Relaxed structures from a DFT study of the reaction SiH2Cl2* → SiH2Cl* + Cl* on Si-terminated NiSi2(111) precovered with 7.8 CO per nm²

They can include metastable forms and reference structures, such as a clean host or a free molecule. Learned potentials proposed many of the starting structures, and made any amorphous part.

A slab (C9Ni36O9Si72), relaxed in rev-vdW-DF2 with the first 54 atoms held:
126
Lattice="11.5344 0 0 -5.7672 9.9891 0 0 0 30" pbc="T T F"
Si 0 2.22 6
Si 3.845 2.22 6
Si 7.69 2.22 6
Si -1.922 5.55 6
Si 1.922 5.55 6
Si 5.767 5.55 6
Si -3.845 8.879 6
Si 0 8.879 6
Si 3.845 8.879 6
Ni 1.922 1.11 6.785
Ni 5.767 1.11 6.785
Ni 9.612 1.11 6.785
Ni 0 4.44 6.785
Ni 3.845 4.44 6.785
Ni 7.69 4.44 6.785
Ni -1.922 7.769 6.785
Ni 1.922 7.769 6.785
Ni 5.767 7.769 6.785
Si 0 0 7.57
Si 3.845 0 7.57
Si 7.69 0 7.57
Si -1.922 3.33 7.57
Si 1.922 3.33 7.57
Si 5.767 3.33 7.57
Si -3.845 6.659 7.57
Si 0 6.659 7.57
Si 3.845 6.659 7.57
Si 1.922 1.11 9.139
Si 5.767 1.11 9.139
Si 9.612 1.11 9.139
Si 0 4.44 9.139
Si 3.845 4.44 9.139
Si 7.69 4.44 9.139
Si -1.922 7.769 9.139
Si 1.922 7.769 9.139
Si 5.767 7.769 9.139
Ni 0 0 9.924
Ni 3.845 0 9.924
Ni 7.69 0 9.924
Ni -1.922 3.33 9.924
Ni 1.922 3.33 9.924
Ni 5.767 3.33 9.924
Ni -3.845 6.659 9.924
Ni 0 6.659 9.924
Ni 3.845 6.659 9.924
Si 0 2.22 10.709
Si 3.845 2.22 10.709
Si 7.69 2.22 10.709
Si -1.922 5.55 10.709
Si 1.922 5.55 10.709
Si 5.767 5.55 10.709
Si -3.845 8.879 10.709
Si 0 8.879 10.709
Si 3.845 8.879 10.709
Si -1.883 3.308 12.289
Si 1.95 3.319 12.285
Si 5.799 3.311 12.279
Si 0.026 6.646 12.274
Si 3.878 6.636 12.277
Si -3.804 6.661 12.282
Si -1.911 9.987 12.278
Si 1.934 9.962 12.283
Si 5.77 9.965 12.289
Ni 5.819 5.537 13.041
Ni -0.002 8.855 13.044
Ni 0.04 2.188 13.063
Ni 3.873 2.214 13.078
Ni 7.723 2.197 13.053
Ni -1.882 5.538 13.053
Ni 1.946 5.551 13.077
Ni 3.841 8.837 13.096
Ni -3.837 8.89 13.057
Si 5.795 1.087 13.824
Si 0.033 4.409 13.849
Si 3.886 4.439 13.81
Si 7.733 4.412 13.808
Si -1.929 7.764 13.844
Si 1.969 1.106 13.924
Si 9.635 1.086 13.853
Si 5.796 7.749 13.85
Si 1.892 7.754 13.908
Si 0.034 2.115 15.443
Si 7.704 2.199 15.434
Si -1.868 5.529 15.421
Si 2 5.548 15.437
Si 5.877 5.47 15.399
Si -0.004 8.849 15.434
Si 3.809 8.762 15.434
Si -3.884 8.918 15.443
Si 3.929 2.242 15.47
Ni 5.809 1.076 16.125
Ni 0.06 4.39 16.149
Ni 7.794 4.4 16.116
Ni 3.928 4.461 16.116
Ni -1.96 7.76 16.143
Ni 9.629 1.025 16.162
Ni 5.784 7.736 16.168
Ni 2.009 1.136 16.34
Ni 1.861 7.727 16.372
Si 7.701 0.007 16.919
Si -1.865 3.264 16.866
Si 2.001 3.368 16.864
Si -0.078 6.592 16.884
Si 7.704 6.616 16.885
Si -1.85 9.96 16.888
Si 5.842 3.311 17.003
Si 4.002 6.572 16.954
Si 5.428 9.73 17.228
C 1.176 0.699 18.058
C 2.638 7.149 18.144
C 2.434 3.648 18.64
C -1.959 3.439 18.689
C 7.705 6.373 18.703
C -0.533 6.603 18.674
C -1.566 9.931 18.708
C 7.588 0.112 18.755
C 4.594 9.215 18.904
O 1.385 0.911 19.214
O 2.258 7.077 19.268
O -2.017 3.546 19.841
O 2.616 3.871 19.756
O -0.784 6.645 19.802
O -1.363 9.835 19.841
O 7.398 0.133 19.895
O 7.728 6.252 19.854
O 4.688 9.22 20.057
